Computed values

cubic perovskite SrNbO3, u: 2.9, j: 0.27, wavelength: 1064 | PBEsol+DMFT | DMFT Drude plasma energy: 4.26 eV | DMFT-calculated plasma edge position: 1.91 eV | DMFT ε1 at 1064 nm: -9 | ε″ (1064 nm, DMFT): 1.6